Computed values

1. CHCNC* → CHC* + CN* on Ru(10-15): rev-vdW-DF2 r(N···C) of the scissile bond in the transition structure 1.82 Å, magnitude of the TS imaginary frequency with the slab atoms held fixed 489 cm^-1, net QTAIM charge on the adsorbate in the transition state -1.24 e, ZPE correction to the forward barrier -0.09 eV